DFT results

[optB88-vdW//rev-vdW-DF2] an adlayer of chd on Al/Ru-terminated RuAl(110), 1.01 nm² cell, chd: 1,3-cyclohexadiene (remark: not checked against measurements): average binding energy per adsorbate at 1.0 per nm², with negative meaning bound = -2.00 eV, average binding energy per adsorbate at 2.0 per nm², with negative meaning bound = -2.06 eV, average binding energy per adsorbate at 3.0 per nm², with negative meaning bound = -1.63 eV, average binding energy per adsorbate at 3.9 per nm², with negative meaning bound = -1.24 eV
[optB88-vdW//rev-vdW-DF2] an adlayer of P(CH3)3 on Al/Cu-terminated θ-CuAl2(101), 1.41 nm² cell (remark: not checked against measurements): average binding energy per adsorbate at 0.7 per nm², with negative meaning bound = -1.14 eV, average binding energy per adsorbate at 1.4 per nm², with negative meaning bound = -1.11 eV, average binding energy per adsorbate at 2.1 per nm², with negative meaning bound = -1.07 eV, average binding energy per adsorbate at 2.8 per nm², with negative meaning bound = -0.98 eV
[RPBE//rev-vdW-DF2] CH2CHCHCH2 adsorbed on Rh(100), 1.16 nm² cell: average binding energy per adsorbate at 0.9 per nm², with negative meaning bound = -1.38 eV, average binding energy per adsorbate at 1.7 per nm², with negative meaning bound = -1.33 eV, average binding energy per adsorbate at 2.6 per nm², with negative meaning bound = -1.16 eV, average binding energy per adsorbate at 3.4 per nm², with negative meaning bound = -0.94 eV